Isopropoxodimethylaluminium adsorbed on disordered RuO2 layer on Ru(0001), with 3.8 OH per nm² (a model of ruthenium's native oxide) (1.57 nm² cell) was studied in r2SCAN+rVV10 (remark: a lower, reacted state exists; one patch of a glass that a learned potential made; the adsorbed molecule has a nearly broken bond; the reference surface relaxed to a lower form), where its shortest adsorbate–surface Al–O distance (Al of the adsorbate, O of the surface) equals 1.76 Å, its shortest adsorbate–surface C–Ru distance (C of the adsorbate, Ru of the surface) equals 2.10 Å, its shortest adsorbate–surface O–H distance (O of the adsorbate, H of the surface) equals 1.92 Å, its max. Δd/d0 of the molecule's Al-C bonds on adsorption equals 23 % and its net charge of the adsorbed molecule by Bader charge analysis equals 0.70 e.
Triisobutylaluminium adsorbed on a full inhibitor layer of (dimethylamino)trimethylsilane (bound by SiMe3(NMe2) + H* → SiC3H9* + C2H7N; 2.8 per nm²), less one molecule per cell, on amorphous SiO2 with 4.1×10¹⁴ OH/cm² (in-plane cell area 1.45 nm²) was studied in r2SCAN+rVV10 (remark: one patch of a glass that a learned potential made; the slab has a lower form), where its shortest adsorbate–surface Al–O distance (Al of the adsorbate, O of the surface) equals 2.06 Å, its precursor Al height above the top non-hydrogen atom of the undisturbed layer equals -0.1 Å and its net charge of the adsorbed molecule by Bader charge analysis equals 0.03 e.